Formula; Space group; Case; Functional; Defect formation energy [eV]
Co5Se8; I-4m2; neutral H(i), supercell of 26 atoms, under selenium-rich conditions; r2SCAN+rVV10; 0.05